DFT results

a free-standing (-111) film of 6 cation layers cut from monoclinic (P21/c) HfO2, bare, doped with 1 Al for Hf and 1 interstitial H per 44 Å² cell, dopants in the middle layers by LDA on r2SCAN+rVV10 geometries (remark: not checked against measurements) => E_sol (from α-Al2O3 and H2O, releasing m-HfO2) 0.958 eV per Al, magnitude of the doping-induced change in the vacuum-level step 0.25 eV
the reaction Ni(EtCp)* → Ni* + (EtCp)* on Si-terminated NiSi2(111) by optB88-vdW//rev-vdW-DF2 (remark: the same calculation in rev-vdW-DF2 missed its lab check) => barrier height from the adsorbed reactant to the transition state 0.67 eV
reaction [Mg(OH)(H2O)5]⁺(aq) ⇌ [Mg(OH)2(H2O)4](aq) + H⁺(aq) by r2SCAN-D4/SMD//B3LYP-D4 with no outer waters and a literature proton hydration energy (remark: the same calculation in ωB97M-V/SMD missed its lab check; the method's mean absolute error on like measurements is 4.0 log units) => acid dissociation constant (pKa) at 25 °C 16.5
TiN(100) (clean surface), reaction HfCl4 → HfCl3* + Cl* at a full inhibitor layer of butanethiol (bound by BuSH → C4H9S* + ½ H2; 5.6 per nm²), 1.78 nm² cell, gas at 10 Pa by transition-state theory on optB88-vdW//r2SCAN+rVV10 (remark: not checked against measurements; from a constrained structure, not a true saddle; other bonds change too; the inhibitors move aside, over an unknown barrier; the reference layer relaxed to a lower form; the top may be a constrained point on the way into the layer; with estimated vibrations) => log k_b (base 10, backward reaction, s⁻¹) at 250 °C -2.4
HfCl4 adsorbed on bare anatase TiO2(001), coverage 0.78 per nm², intact by r2SCAN+rVV10 (remark: not checked against measurements; the real surface's reconstruction is left out; a bond of the surface opens) => adsorbate binding energy E_b (more negative = stronger binding) -4.10 eV
gaseous SbH2, name: antimony dihydride by PBE0-D3(BJ)//ωB97X-D3(BJ) (remark: not checked against measurements) => vertical ionization potential 8.72 eV, adiabatic ionization energy 8.73 eV, VEA 1.27 eV, adiabatic electron affinity (AEA) 1.30 eV, VDE of the anion 1.28 eV
amorphous In-Ga-Zn-O (In:Ga:Zn = 2:1:2), In atom (bonded to 5 O; 3.33 Å from the defect) at an O vacancy holding one H (charge -1; as H on metal; the missing O was bonded to 2 Ga and 1 Zn; nearest metals Zn at 1.7 Å, Ga at 1.8 Å, Ga at 2.6 Å, Zn at 2.9 Å and In at 3.2 Å) by LAK on r2SCAN geometries (remark: such values missed their lab check, which had only other elements; a learned potential made the glass; it may ionize in a larger cell; metals trap two of the electrons, and in HSE06 such forms are almost never as stable as charge +1; includes a lasting rearrangement of the glass) => quadrupole coupling constant C_Q of ¹¹⁵In -196 MHz
pristine Ru(0001), tetrakis(dimethylamido)hafnium adsorbed on a full inhibitor layer of trichloro(propyl)silane (bound by Si(nPr)Cl3 → SiC3H7Cl* + 2 Cl*; 1.3 per nm²), less one molecule per cell,, 1.57 nm² cell by optB88-vdW//r2SCAN+rVV10 (remark: not checked against measurements; the inhibitors move aside, over an unknown barrier) => molecular E_ads, negative for exothermic adsorption -3.28 eV
gaseous TiHCl3⁺, doublet, rearranged, cation of: trichlorohydridotitanium by ωB97X-D3(BJ) => lowest spin population on an individual chlorine atom from Hirshfeld analysis 0.00, highest chlorine atomic spin population (Hirshfeld) 0.02
In2O3 in the amorphous phase, In atom (neighbours O at 2.10, 2.15, 2.20, 2.21, 2.22 and 2.23 Å; nearest metal In at 3.20 Å; 2.76 Å from the defect) at interstitial H (charge +1; as a hydroxyl; nearest metals In at 2.5 Å, In at 2.5 Å, In at 2.6 Å, In at 2.7 Å and In at 2.8 Å) by HSE06 on r2SCAN geometries (remark: such values missed their lab check, which had only other elements; a learned potential made the glass) => quadrupole coupling constant C_Q of ¹¹⁵In -131 MHz, η_Q 0.44
amorphous In-Zn oxide (In:Zn = 1:5), 11 O atoms (those within 4 Å of the defect) at an O vacancy (charge 0; the missing O was bonded to 1 In and 4 Zn; nearest metals Zn at 1.7 Å, Zn at 1.7 Å, In at 2.3 Å, Zn at 2.3 Å and Zn at 2.4 Å) by r²SCAN (remark: not checked against measurements; a learned potential made the glass; it may ionize in a larger cell) => site-averaged initial-state O 1s CLBE shift relative to the same sites without the defect -0.02 eV
Au at the Σ9 symmetric tilt boundary with GB plane (114) and tilt axis [1-10] in bcc Mo, one solute atom per 0.84 nm² by RPBE (remark: only its sign in r2SCAN was checked against measurements) => Rice-Wang change in work of separation per solute atom, solute left in its as-cleaved position (negative if embrittling) -0.92 eV
amorphous Al2O3 surface bearing 7.2 OH groups per nm², WCl5 adsorbed on a full inhibitor layer of aniline (bound by aniline + OH* → C6H6N* + H2O; 4.5 per nm²), less one molecule per cell,, 1.11 nm² cell, gas at 10 Pa by transition-state theory on rev-vdW-DF2//r2SCAN+rVV10 (remark: not checked against measurements; one patch of a glass that a learned potential made; the slab has a lower form; with estimated vibrations) => log10 of the equilibrium fractional coverage of the molecular (non-dissociated) precursor state at 400 °C, ignoring its reactions -9.5
BPSG oxide with atomic ratios B/Si = 3/14 and P/Si = 2/14 (simulation cell Si28B6P4O75), reaction Si-O + H2O → Si-OH + H-O of one molecule with one Si-O bond, at one 1.64 Å bond picked as typical, with the attacked Si bonded to 4 O, and the leaving O to 2 Si at an angle of 128° to the bond, in the product by r2SCAN+rVV10 (remark: the glass is a bond-switching model) => QTAIM charge of the attacked Si center 3.26 e, Bader charge on the leaving O atom -1.47 e, net atomic charge of the molecule's O from Bader analysis -1.52 e, Bader charge of the transferred hydrogen 0.67 e
gaseous SnMe2I, name: iododimethyltin by ωB97M-V//ωB97X-D3(BJ) => E(cation, optimized) − E(cation, neutral geometry) -0.89 eV, energy of the optimised anion relative to the vertically formed anion -0.73 eV
zinc-blende gallium monoarsenide (F-43m, cubic), H_{As} by r2SCAN with HSE06 band edges (remark: such peaks were too low in GaN) => emission peak energy for radiative electron capture in charge state +2 0.39 eV
an isolated pair of neutral Tc and In atoms, lowest electronic state found, head-on collision, by centre-of-mass energy by scalar-relativistic MP2 (remark: not checked against measurements) => r_min at 1000 eV 0.701 Å, r_min at 3000 eV 0.502 Å
insertion reaction HfF4 + SiH2 → Hf(SiH2F)F3 in the gas phase by PW6B95-D3(BJ)//ωB97X-D3(BJ) (remark: the same calculation in ωB97M-V missed its lab check on transition metals' reaction enthalpies) => Δ_rH(298 K) -125.1 kJ mol⁻¹
methylated amorphous SiO2 (a model of SiOCH), with 2.8 Si-CH3 and 1.4 OH per nm², carrying the product of O-H* + Ru(EtCp)2 → O-Ru(EtCp)* + EtCpH, H2 adsorbed, 1.45 nm² cell by transition-state theory on ωB97M-V//r2SCAN+rVV10 (remark: not checked against measurements; one patch of a glass that a learned potential made; the precursor's own reaction is doubtful; the slab may have a lower form) => k_B T² d ln k_des/dT for molecular desorption at 250 °C 0.40 eV, log10 of the molecular desorption rate constant in s⁻¹ at 150 °C 10.6, log10 of the molecular desorption rate constant in s⁻¹ at 250 °C 11.5, log10 of the molecular desorption rate constant in s⁻¹ at 350 °C 12.1, log10 of the molecular desorption rate constant in s⁻¹ at 450 °C 12.5
isolated neutral Li–Te diatomic system, lowest electronic state found, positive if the Te end is positive by scalar-relativistic r2SCAN => dipole moment at a separation of 0.35 Å -0.67 D, dipole moment at a separation of 0.4 Å -1.10 D, dipole moment at a separation of 0.45 Å -1.34 D, dipole moment at a separation of 0.5 Å -0.61 D, dipole moment at a separation of 0.6 Å 0.35 D, dipole moment at a separation of 0.7 Å 0.69 D
Mo in place of one Si atom in the top plane of the Si-terminated TaSi2(10-12) surface, Mo relaxes off the site by rev-vdW-DF2 => vertical offset of Mo above the highest atoms of the clean substrate 0.20 Å, off-centre displacement of the molybdenum atom 0.89 Å, minimum Mo–Si interatomic distance 2.44 Å, minimum Mo–Ta interatomic distance 2.53 Å, net Bader charge of Mo -0.13 e, maximal displacement magnitude among host atoms 0.24 Å
As incorporated on the Si sublattice where Si-terminated CoSi2(111) meets Ru(0001) in a coincidence lattice, one solute atom per 0.86 nm², matched at 7:13 surface cells, rotated by 5.2°, Ru strained by 2% and 2% by PBEsol (remark: the same calculation in r2SCAN missed its lab check; an idealized interface, with no sites tried inside the Ru; the conductor would break within itself first) => Rice-Wang strengthening energy per solute atom (positive = strengthening, negative = embrittling), solute remaining on the Ru surface -1.03 eV
oxygen interstitial (O_i) in amorphous In-Ga oxide with In:Ga = 3:1, at a site where it rests at charge 0 as a peroxide ion, with O bonded to In at 2.12 Å, In at 2.13 Å, In at 2.63 Å, and O bonded to In at 2.16 Å, In at 2.41 Å, In at 2.54 Å by HISS (remark: a learned potential made the glass; not checked against measurements, and a related check on crystals missed; a single hole may be bound too weakly; one site in one model) => effective correlation energy U -0.87 eV
amorphous Si3N4 film surface with NH2 and NH site densities of 4.3 and 4.3 nm⁻², respectively, reaction CHO2* + H2O → HCOOH + OH* at a full inhibitor layer of HCOOH (bound by HCOOH + NH2* → CHO2* + NH3; 4.3 per nm²), 1.16 nm² cell, gas at 10 Pa by transition-state theory on optB88-vdW//r2SCAN+rVV10 (remark: r2SCAN+rVV10 missed its lab check on layers' densities and losses; its edge-sharing tetrahedra may be unusually reactive; one patch of a glass that a learned potential made; the loss may only thin the layer; the slab has a lower form) => log10 of the net rate per site in s⁻¹ at 150 °C, ignoring competing reactions -3.6, log10 of the net rate per site in s⁻¹ at 250 °C, ignoring competing reactions -2.9, log10 of the net rate per site in s⁻¹ at 350 °C, ignoring competing reactions -2.5, log10 of the net rate per site in s⁻¹ at 450 °C, ignoring competing reactions -2.1